Calculated properties

Task: estimate the r2SCAN result for Hf₂TiSiO₈ [I4̄m2] (external pressure of 9 GPa).
Answer: atomic volume 11.0 Å3/atom

Task: estimate the PET-OMat-S (machine-learned potential) result for HfNbMo₆ [P4/mmm].
Answer: C44 65.80 GPa, Poisson's ratio (Voigt–Reuss–Hill average) 0.337, longitudinal sound velocity vl (polycrystalline) 5.507 km/s, transverse sound velocity vt of the polycrystalline aggregate 2.732 km/s and elastic Debye temperature θD 358.1 K

Task: estimate the HSEsol result for Mo2Ru [I4/mmm] (on the lattice of Ta2Ru).
Answer: calculated bandgap energy 0.00 eV

Q: What does HSE12s+SOC give for RuPt2Al4 [R-3m] (-1% uniaxial strain along [0001])?
A: The density of states within about 0.2 eV of the Fermi energy is 0.220 states/eV per atom, the strain energy is 1.255 meV atom⁻¹ and the stress along the uniaxial loading direction (positive for tension) is -2.670 GPa.

Task: estimate the r2SCAN result for CoCu₂In₂ [P3m1] (remark: doubtful; without LO-TO splitting).
Answer: top zone-centre optical mode 213 1/cm

Q: What does PBEsol give for GeSi₇ [I4̄2m] (ε_biax = +3% in the (001) plane)?
A: The strain energy is 17.69 meV atom⁻¹ and the average in-plane normal stress (+ tensile, − compressive) is 4.444 GPa.

Q: What does PBEsol give for FrKBr2 [R-3m]?
A: The C13 is 11.11 GPa, the C33 is 19.88 GPa, the C44 is 10.65 GPa, the Poisson's ratio (Voigt–Reuss–Hill average) is 0.294, the longitudinal sound velocity vl (polycrystalline) is 2.281 km/s and the transverse sound velocity vt of the polycrystalline aggregate is 1.232 km/s.

Task: estimate the PBEsol result for LiMgSb [P6₃mc] (remark: without LO-TO splitting).
Answer: top zone-centre optical mode 273 1/cm

Task: estimate the WC result for YIrH₆ [R3̄m].
Answer: hole effective mass (harmonic mean over directions) 0.290 m0

Task: estimate the r2SCAN result for Ge3SiC4 [Pm].
Answer: lowest ω_opt(Γ) (< 0 if imaginary) 116.1 1/cm

Q: What does optB88-vdW give for Ti₄PtS₅Se₅ [P3m1] (remark: doubtful: it includes the strain energy of another functional's geometry)?
A: The formation enthalpy is -1.14 eV per atom.

Q: What does r2SCAN+D3(BJ) give for Hg2Br3I [Cm] (remark: without LO-TO splitting)?
A: The top zone-centre optical mode is 237 1/cm.